Simulation summary

niobium phosphide (Nb₂P₅) in Pnma, No. 62
functional: r2SCAN+rVV10//rev-vdW-DF2
remark: not checked against measurements
harmonic formation enthalpy at 298 K relative to solid Nb and black P: -0.664 eV atom⁻¹

TiN(111) with a complete O monolayer at the would-be N positions and 1/3 ML of H bound to O, B atom (bonded to 3 Cl, and to O of the surface) of intact adsorbed BCl3, coverage 1.08 per nm²
functional: r2SCAN on r2SCAN+rVV10 geometries
remark: an idealized termination
ground-state q_Bader(B): 2.12 e
Bader charge of B with the core hole (hole charge included): 0.95 e
adsorbate's uptake of Bader electrons in response to core ionisation (overstates the charge transfer): 0.69

InGaZnO₄ in a low-density amorphous state at 5.24 g/cm³, O atom (of a hydroxyl; neighbours In at 2.14 Å (which has 6 O), In at 2.17 Å (5 O); H at 0.967 Å; 0.97 Å from the defect) at interstitial H (charge +1; as a hydroxyl; nearest metals In at 2.6 Å, In at 2.7 Å, Ga at 3.0 Å, Ga at 3.1 Å and Zn at 3.1 Å)
functional: HSE06 ΔSCF on r2SCAN geometries
remark: a learned potential made the glass; without the cell's charged background, about 0.2 eV higher per unit of positive charge
EB(O 1s) − ⟨EB(O 1s, defect-free film)⟩: 1.19 eV

free pair of neutral iodine and platinum atoms, lowest electronic state found, relative to the separate atoms
functional: scalar-relativistic r2SCAN
remark: not checked against measurements; lacks spin-orbit coupling, which matters here
V(r = 1.2 Å): 136.1 eV
V(r = 1.3 Å): 86.62 eV
V(r = 1.4 Å): 54.33 eV
V(r = 1.5 Å): 33.48 eV
V(r = 1.6 Å): 19.93 eV
V(r = 1.8 Å): 5.389 eV

diamond cubic silicon in Fd3̄m, No. 227, Ge(Si)–N(Si) pair, charge 0, spin 1/2, about C3v symmetry, nucleus: Si with 4 Si at 2.35 to 2.36 Å, 7.6 Å from the atom with the most spin, mean of 3 alike
functional: PBEsol on HSE06 geometries
remark: sensitive to the k-mesh; the isotropic part lacks core polarization
²⁹Si a_iso: -6.12 MHz
anisotropic ²⁹Si hyperfine constant b (A∥ = a + 2b): -0.89 MHz

reaction dmpd* + O* → CH3C(CH2)CHC(CH2)CH2* + OH* on Ru(10-15), dmpd: 2,4-dimethylpentadienyl
functional: r2SCAN+rVV10//rev-vdW-DF2
remark: not checked against measurements
ΔE of reaction with adsorbates at infinite separation: 0.27 eV

amorphous ternary oxide containing indium and zinc in a mole ratio of 1 to 5, O atom (of those within 4 Å) whose 1s level changes most at an O vacancy holding one H (charge +1)
functional: r2SCAN meta-GGA
remark: such values missed their lab check; a learned potential made the glass; some sites include a lasting rearrangement of the glass
average absolute ¹⁷O quadrupole coupling constant C_Q for 6 sites: 3.09 MHz
¹⁷O NMR quadrupolar coupling magnitude abs(C_Q), lowest of 6 sites: 1.20 MHz
max abs(C_Q) of ¹⁷O over 6 sites: 5.03 MHz
spread (1 s.d.) in the absolute value of the nuclear quadrupole coupling constant C_Q of ¹⁷O among 6 sites: 1.34 MHz

O-vacancy defect near the interface of an amorphous ZrO₂ film on amorphous Al₂O₃, 0.3 Å into the amorphous Al2O3 from interface 2, at a site bonded to 1 Al + 2 Zr
functional: r2SCAN meta-GGA
remark: one site in one model; one charge is only metastable; the defect moves or rebonds away from this site; not converged with the cell's size; a lower structure may be missing; the same calculation in HSE06 missed its lab check
ε(+2/+1) − E_VBM, a-ZrO₂: 4.98 eV

the gas-phase reaction AlMe2I → AlMeI + Me
functional: r2SCAN-D4//PBE0-D3(BJ)
remark: not checked against measurements
BDE at 298 K: 313.0 kJ mol⁻¹

monoclinic ZrO2 in P21/c, Mg on Zr's site next to interstitial H, charge -1, C1 symmetry, local vibrational mode: the highest of 2, mainly a stretch of O-H
functional: RPBE at r2SCAN's lattice
remark: rough, as the stretch pulls hard on its neighbours
wave number within the harmonic approximation: 3117 cm⁻¹

SiO2 on Si(001) under 1.5% biaxial compression, Si dangling bond (backed by three Si, a model of the Pb1 centre) near the interface, 1.0 Å into the Si from interface 1, Fermi level at the VBM of Si, against H2 molecules
functional: HISS
remark: one site in one model; not checked against measurements
formation energy relative to the H-passivated site (q = +1): 0.96 eV
formation energy relative to the H-passivated site (q = 0): 1.07 eV
formation energy relative to the H-passivated site (q = -1): 2.35 eV

α-quartz SiO₂(0001), geminal silanol coverage 9.7 nm⁻², after Cl replacement of 6.3 nm⁻² OH, 1.44 nm² cell
functional: r2SCAN+rVV10
remark: from a provisional projection
average ICOHP of the Cl-Si bonds for added Cl coordinated to 1 Si: -8.06 eV
⟨ICOBI⟩(Cl–Si), added Cl, CN_Si = 1: 0.89

amorphous ternary oxide containing gallium and zinc in a mole ratio of 2 to 1, O atom (bonded to 2 Ga and 2 Zn at 1.84 to 2.15 Å), defect-free, quenched sample 2
functional: LAK on r2SCAN geometries
remark: such values missed their lab check; a learned potential made the glass
oxygen-17 quadrupolar coupling C_Q: 2.68 MHz

free pair of neutral niobium and indium atoms, lowest electronic state found
functional: scalar-relativistic r2SCAN
HOMO energy at 1.4 Å: -3.89 eV
HOMO energy at 1.5 Å: -3.86 eV
HOMO energy at 1.6 Å: -4.08 eV
HOMO energy at 1.8 Å: -4.20 eV
HOMO energy at 2 Å: -4.07 eV
HOMO energy at 2.2 Å: -3.83 eV

bare (110) face of tungsten, reaction AlMe2(OiPr) → AlC4H10O* + CH3* (AlMe2(OiPr) = isopropoxodimethylaluminium) at a full inhibitor layer of (dimethylamino)trimethylsilane (bound by SiMe3(NMe2) → SiC5H14N* + ½ H2; 2.0 per nm²), less one molecule per cell,, 1.48 nm² cell
functional: optB88-vdW//r2SCAN+rVV10
remark: not checked against measurements
E(adsorbed products) − E(separated reactants): -2.63 eV

bare m-HfO₂(1̄11) surface, C atom (in C2H6N; bonded to 3 H and N; C-N 1.48 Å) of the adsorbed product of the step SiMe3(NMe2) → SiMe3* + NMe2*, coverage 0.76 per nm²
functional: r2SCAN ΔSCF on r2SCAN+rVV10 geometries
remark: not checked against measurements; the product may have lower forms
binding-energy offset of the C 1s XPS peak from that of C bonded to 3 H and one N in gas-phase N-(trimethylsilyl)dimethylamine: -0.43 eV
initial-state C 1s binding-energy shift vs. C bound to 3 H and N in gas-phase (dimethylamino)trimethylsilane (DMATMS): 1.08 eV
electronic relaxation component of the C 1s core-electron binding energy (CEBE) shift from C coordinated by 3 H and one N in gas-phase N,N-dimethyltrimethylsilylamine: -1.51 eV